First-principles data

A defect pair of lanthanum on the hafnium site and yttrium on the hafnium site in zircon-type hafnium(IV) silicate was studied in PBE0, where its transition level above valence band (0/-1) equals 0.88 eV and its transition level above valence band (-1/-2) equals 1.23 eV.

Within r2SCAN meta-GGA, a random alloy of LaCu0.5Rh1.5Si2 in I4/mmm is found to have a mixing energy of 34.9 meV/atom, an interaction parameter of 0.465 eV per shared site, a density of 7.24 g/cm³ and a volume above Vegard's law of 0.1 %.